DFT (PBEsol) predicts that the (001) surface of rock-salt HfN in Fm-3m (6.8 Å film) (remark: doubtful: it includes the strain energy of another functional's geometry) has a surface energy per unit area of 1.7 J/m^2.

PBE+D3 gives a two-dimensional crystal of rhombohedral In2TeSe in R3m (1 ML) (remark: doubtful) an E_vac − E_VBM of 5.0 eV.

DFT-LDA gives As substituting for S (site 4 of 5) in a sheet of Nb2W2MoS10 (1 in 20) an electron work function of 6.1 eV.

PBE+D3(BJ) predicts that a sheet of Ga2TeSe in P3m1 (2 layers) (remark: doubtful) has a CBM depth below vacuum of 4.5 eV.

HSE06@PBE gives diamond cubic Si(001) surface (4.1 Å slab, dangling bonds saturated with H) a CBM depth below vacuum of 3.1 eV.

DFT (PBEsol) predicts that the (111) surface of β-MgPd3 in Pm-3m (6.8 Å film) has an electron work function of 4.7 eV.

optB88-vdW predicts that Zn_Al (next to 9 Al and 5 Ru) in tetragonal Ru2Al3 in I4/mmm (1 in every 15 substituted) (remark: doubtful: it includes the strain energy of another functional's geometry) has a substitution energy of 1.2 eV.

MACE-MPA-0 (machine-learned potential) gives Zn_Co in fluorite-type CoSi2 (1 in every 8 substituted) a substitution energy of 3.2 eV.

WC gives neutral V_C in orthorhombic SiC in Imm2 ((110) biaxial strain ε = -3%, 32-atom cell, C-rich limit) (remark: doubtful: it includes the strain energy of another functional's geometry) a defect formation enthalpy ΔHf of 4.0 eV.

r2SCAN meta-GGA predicts that neutral Fe_i in tetragonal Zr2Fe in I4/mcm (24-atom cell, Fe-rich growth conditions) has a defect formation enthalpy ΔHf of 1.1 eV.

DFT (PBEsol) predicts that the (100) surface of MnP-type NiSi in Pnma (15.3 Å film) has an electron work function of 4.9 eV. In experiments on NiSi (Pnma), the work function is 4.82 eV.

DFT (PBEsol) predicts that a two-dimensional crystal of TaSn2S5Se has a lattice parameter a of 6.388 Å, a b of 11.00 Å and a thickness d from the bottommost to the topmost atom of 3.014 Å.

SevenNet-l3i5 (machine-learned potential) gives Pt7Au in Fm-3m a G_VRH of 50.31 GPa, a Young's modulus E in the Hill approximation of 140.6 GPa, an elastic tensor component C11 of 267.9 GPa, an elastic tensor component C12 of 207.6 GPa, an elastic tensor component C44 of 70.90 GPa and a Γ-point frequency of the computational cell's topmost phonon branch of 153.5 1/cm.

EAM (force field) gives CoPd2Ni in Pmmm a min. optical phonon freq. at Γ (imag. as negative) of 92.21 1/cm.

PET-OMat-S (machine-learned potential) gives orthorhombic LaCu3Ni2 in Cmmm a bulk modulus of 116 GPa.

DFT (PBE) gives N substituting for O (next to 4 Mg and 2 Zn) in Mg3ZnO4 in Pm-3m (3.12% N) (remark: doubtful: the moment doesn't fit the electron count, so bands are partly filled on this k-mesh) a net spin magnetization integrated over the cell of 0.631 μB and a largest on-site spin moment of 0.184 μB.